Calculated properties

r2SCAN with spin–orbit coupling run on C4Na2O8Sn (C2/c, monoclinic), positive charge carriers (holes) finished: thermopower at 600 K for a doping level of 1e+18 cm⁻³ = 776 μV K⁻¹, thermopower at 600 K for a doping level of 1e+19 cm⁻³ = 578 μV K⁻¹, thermopower at 600 K for a doping level of 1e+20 cm⁻³ = 379 μV K⁻¹, thermopower at 600 K for a doping level of 1e+21 cm⁻³ = 175 μV K⁻¹
r2SCAN with spin–orbit coupling run on B5Ba2LiO10 (P21/m, monoclinic), positive charge carriers (holes) finished: thermopower at 600 K for a doping level of 1e+18 cm⁻³ = 764 μV K⁻¹, thermopower at 600 K for a doping level of 1e+19 cm⁻³ = 566 μV K⁻¹, thermopower at 600 K for a doping level of 1e+20 cm⁻³ = 367 μV K⁻¹, thermopower at 600 K for a doping level of 1e+21 cm⁻³ = 171 μV K⁻¹
HSE06 with spin–orbit coupling run on FInMoO4 (C2/m, monoclinic), positive charge carriers (holes) (remark: The holes are so heavy that they may hop rather than move in bands, which the calculation assumes) finished: thermopower at 600 K for a doping level of 1e+18 cm⁻³ = 812 μV K⁻¹, thermopower at 600 K for a doping level of 1e+19 cm⁻³ = 613 μV K⁻¹, thermopower at 600 K for a doping level of 1e+20 cm⁻³ = 415 μV K⁻¹, thermopower at 600 K for a doping level of 1e+21 cm⁻³ = 216 μV K⁻¹
r2SCAN with spin–orbit coupling run on Ag2BaGeS3Se (Cm, monoclinic), electron transport (remark: The undoped crystal's own electrons and holes change the coefficient by 10 μV/K or more up to 10¹⁸ per cm³ at 900 K, and the second set's often at heavier doping and lower temperature too. Those values hang on the gap, and on giving electrons and holes the same relaxation time. r2SCAN usually makes a gap too narrow. HSE06 gives these bands a gap of 1.44 eV) finished: thermopower at 600 K for a doping level of 1e+18 cm⁻³ = -394 μV K⁻¹, thermopower at 600 K for a doping level of 1e+19 cm⁻³ = -205 μV K⁻¹, thermopower at 600 K for a doping level of 1e+20 cm⁻³ = -74 μV K⁻¹
r2SCAN with spin–orbit coupling run on Th2N2S (P-3m1), electrons finished: thermopower at 600 K for a doping level of 1e+18 cm⁻³ = -547 μV K⁻¹, thermopower at 600 K for a doping level of 1e+19 cm⁻³ = -351 μV K⁻¹, thermopower at 600 K for a doping level of 1e+20 cm⁻³ = -172 μV K⁻¹, thermopower at 600 K for a doping level of 1e+21 cm⁻³ = -81 μV K⁻¹
r2SCAN with spin–orbit coupling run on AgSSe2SrY (Cmcm, orthorhombic), electron transport finished: thermopower at 600 K for a doping level of 1e+18 cm⁻³ = -547 μV K⁻¹, thermopower at 600 K for a doping level of 1e+19 cm⁻³ = -351 μV K⁻¹, thermopower at 600 K for a doping level of 1e+20 cm⁻³ = -170 μV K⁻¹, thermopower at 600 K for a doping level of 1e+21 cm⁻³ = -57 μV K⁻¹
r2SCAN with spin–orbit coupling run on Rb2KYF6 (P21/c), electrons finished: thermopower at 600 K for a doping level of 1e+18 cm⁻³ = -504 μV K⁻¹, thermopower at 600 K for a doping level of 1e+19 cm⁻³ = -308 μV K⁻¹, thermopower at 600 K for a doping level of 1e+20 cm⁻³ = -132 μV K⁻¹
HSE06 with spin–orbit coupling run on chalcopyrite silver gallium selenide (I-42d, tetragonal), electron transport finished: thermopower at 600 K for a doping level of 1e+18 cm⁻³ = -317 μV K⁻¹, thermopower at 600 K for a doping level of 1e+19 cm⁻³ = -141 μV K⁻¹, thermopower at 600 K for a doping level of 1e+20 cm⁻³ = -44 μV K⁻¹